Calculated properties

formula	symmetry	case	functional	remark	result
Zr2S	P63/mmc	+0.75% uniaxial strain along [0001]	DFT-LDA	-	average DOS within approximately ±0.2 eV of the Fermi level 0.450 states/eV per atom; total energy per atom referenced to zero strain 0.899 meV/atom; stress along the uniaxial loading direction (positive for tension) 1.626 GPa
Pd2CuSn4	R-3m, #166	at 4 GPa	hybrid DFT (HSE06)	-	average DOS within approximately ±0.2 eV of the Fermi level 0.278 states/eV per atom
SrYAl4	F-43m	-1% biaxial strain in the (110) plane	OFR2	-	average DOS within approximately ±0.2 eV of the Fermi level 0.565 states/eV per atom; total energy per atom referenced to zero strain 2.267 meV/atom; direction-averaged in-plane stress σip (positive for tension) -1.565 GPa
CoPdCu2In	P3m1, #156	-	DFT-LDA	not the ground state	average DOS within approximately ±0.2 eV of the Fermi level 1.250 states/eV per atom; spin polarisation in the vicinity of the Fermi level -68.08 %; largest atomic spin magnetic moment 1.454 Bohr magnetons
SrAgGaN	P4/nmm	-	DFT (PBEsol)	-	average DOS within approximately ±0.2 eV of the Fermi level 0.246 states/eV per atom
InCu3O2	R-3m	at 5 GPa	hybrid DFT (HSE06)	-	average DOS within approximately ±0.2 eV of the Fermi level 0.062 states/eV per atom
Ta2CuAl	I4/mmm, #139	-	DFT-LDA	-	average DOS within approximately ±0.2 eV of the Fermi level 0.468 states/eV per atom; mean carrier speed at the Fermi energy 4.800 10⁵ m/s
Ge2MnSe4	R-3m, #166	at 3 GPa	r²SCAN+rVV10	-	average DOS within approximately ±0.2 eV of the Fermi level 0.380 states/eV per atom; spin polarisation in the vicinity of the Fermi level 48.95 %; largest atomic spin magnetic moment 3.916 Bohr magnetons
Ti2W2C3	I4/mmm	-	vdW-DF-cx	-	average DOS within approximately ±0.2 eV of the Fermi level 0.510 states/eV per atom
ZnNi2AuN	P4/mmm, #123	constrained to the MgNi2AuN lattice	AM05	-	average DOS within approximately ±0.2 eV of the Fermi level 0.681 states/eV per atom; largest atomic spin magnetic moment 0.000 Bohr magnetons
HfV2N	P4/nmm, #129	constrained to the HfTa2N lattice	optB88-vdW	-	average DOS within approximately ±0.2 eV of the Fermi level 1.045 states/eV per atom; spin polarisation in the vicinity of the Fermi level 14.85 %; largest atomic spin magnetic moment 0.994 Bohr magnetons
Hf2RhAu	P4/mmm	-	DFT (r2SCAN)	-	average DOS within approximately ±0.2 eV of the Fermi level 0.787 states/eV per atom; mean carrier speed at the Fermi energy 4.816 10⁵ m/s
La2AsS	P4/mmm, #123	-	DFT-LDA	-	average DOS within approximately ±0.2 eV of the Fermi level 0.374 states/eV per atom; mean carrier speed at the Fermi energy 6.662 10⁵ m/s
Ti3Ga	Pm-3n, #223	-	MS-B86bl	-	average DOS within approximately ±0.2 eV of the Fermi level 1.222 states/eV per atom
TiMnCoSn	F-43m, #216	-	DFT (PBEsol)	-	average DOS within approximately ±0.2 eV of the Fermi level 0.306 states/eV per atom; mean carrier speed at the Fermi energy 1.520 10⁵ m/s; G_Hill 104.8 GPa; VRH-averaged elastic modulus E 267.3 GPa; elastic stiffness c11 332.8 GPa; elastic stiffness c12 130.7 GPa
AgCuAl6	Fm-3m, #225	-	HSE03	doubtful	average DOS within approximately ±0.2 eV of the Fermi level 0.347 states/eV per atom
Zr2Co2FeNi	C2/m, #12	-	DFT (r2SCAN)	-	average DOS within approximately ±0.2 eV of the Fermi level 0.824 states/eV per atom; spin polarisation in the vicinity of the Fermi level -14.17 %; largest atomic spin magnetic moment 2.599 Bohr magnetons
Ag2HfZn3	P4/mmm, #123	constrained to the Mg2HfZn3 lattice	hybrid DFT (HSE06)	-	average DOS within approximately ±0.2 eV of the Fermi level 0.428 states/eV per atom
quaternary Heusler MnCoNiSn	-	-0.5% (001) biaxial strain	DFT (r2SCAN)	-	average DOS within approximately ±0.2 eV of the Fermi level 0.245 states/eV per atom; mean carrier speed at the Fermi energy 7.225 10⁵ m/s; spin polarisation in the vicinity of the Fermi level 25.56 %; largest atomic spin magnetic moment 3.870 Bohr magnetons; total energy per atom referenced to zero strain 0.419 meV/atom; direction-averaged in-plane stress σip (positive for tension) -0.966 GPa
Y2IrNiB2N2	P-4m2, #115	-	DFT (PBEsol)	-	average DOS within approximately ±0.2 eV of the Fermi level 0.303 states/eV per atom; G_Hill 111.4 GPa; VRH-averaged elastic modulus E 284.4 GPa; elastic stiffness c11 309.6 GPa; elastic stiffness c12 161.7 GPa; elastic stiffness c13 139.7 GPa
ScAuF6	R-3, #148	-	PBEsol+U	-	average DOS within approximately ±0.2 eV of the Fermi level 1.008 states/eV per atom
La2Y2PSbBi2	P2/m, #10	+2.4% (100) biaxial strain	hybrid DFT (HSE06)	-	average DOS within approximately ±0.2 eV of the Fermi level 0.092 states/eV per atom; total energy per atom referenced to zero strain 10.75 meV/atom; direction-averaged in-plane stress σip (positive for tension) 2.241 GPa
ScGaAl	P-6m2, #187	-	DFT-LDA	-	average DOS within approximately ±0.2 eV of the Fermi level 0.369 states/eV per atom; mean carrier speed at the Fermi energy 5.532 10⁵ m/s
ZrOsGa	P-62m, #189	-	HISS	-	average DOS within approximately ±0.2 eV of the Fermi level 0.199 states/eV per atom
alpha-Ti	P6_3/mmc, #194	-	hybrid DFT (HSE06)	-	average DOS within approximately ±0.2 eV of the Fermi level 0.564 states/eV per atom; mean carrier speed at the Fermi energy 4.212 10⁵ m/s
ScTaB4	P6/mmm, #191	-	rev-vdW-DF2	-	average DOS within approximately ±0.2 eV of the Fermi level 0.150 states/eV per atom
Mg2AuAg	P4/mmm	-	HISS+SOC	-	average DOS within approximately ±0.2 eV of the Fermi level 0.245 states/eV per atom; mean carrier speed at the Fermi energy 12.79 10⁵ m/s
TiZn2Ge	P4/mmm, #123	-	LDA (VWN)	-	average DOS within approximately ±0.2 eV of the Fermi level 0.349 states/eV per atom; mean carrier speed at the Fermi energy 5.892 10⁵ m/s
Ag	Fm-3m	+0.8% uniaxial strain along [111]	hybrid DFT (HSE06)	-	average DOS within approximately ±0.2 eV of the Fermi level 0.234 states/eV per atom; mean carrier speed at the Fermi energy 16.20 10⁵ m/s
Pd2B	Pnnm	+2% uniaxial strain along [001], other dimensions held	MN15-L	-	average DOS within approximately ±0.2 eV of the Fermi level 0.264 states/eV per atom
Ga2Al2N3As	P3m1	at 10 GPa	DFT (PBEsol)	-	average DOS within approximately ±0.2 eV of the Fermi level 0.211 states/eV per atom
InAu5Al	P4/mmm, #123	-	r²SCAN+SOC	-	average DOS within approximately ±0.2 eV of the Fermi level 0.281 states/eV per atom